PBEsol with spin–orbit coupling gives NbTe3 (Cmcm) a superconducting temperature at other mu star (0.10) of 0.84 K and a superconducting temperature at other mu star (0.16) of 0.17 K.
r²SCAN predicts that TaMo3 (Immm) has a superconducting temperature at other mu star (0.10) of 0.00 K and a superconducting temperature at other mu star (0.16) of 0.00 K.
r²SCAN gives HfZr3C4 (Pm-3m) a superconducting temperature at other mu star (0.10) of 0.00 K and a superconducting temperature at other mu star (0.16) of 0.00 K.
r²SCAN predicts that ScZnAl2 (P4/mmm) has a superconducting temperature at other mu star (0.10) of 0.00 K and a superconducting temperature at other mu star (0.16) of 0.00 K.
r²SCAN gives Nb3S2 (I4/mmm) a superconducting temperature at other mu star (0.10) of 2.7 K and a superconducting temperature at other mu star (0.16) of 0.82 K.
r²SCAN gives Ba4PdZn3 (Pmm2) a superconducting temperature at other mu star (0.10) of 2.3 K and a superconducting temperature at other mu star (0.16) of 1.2 K.
r²SCAN gives Ca4PtZn3 (Pmm2) a superconducting temperature at other mu star (0.10) of 0.46 K and a superconducting temperature at other mu star (0.16) of 0.00 K.
r²SCAN predicts that ZrGe (Pnma) has a superconducting temperature at other mu star (0.10) of 0.00 K and a superconducting temperature at other mu star (0.16) of 0.00 K.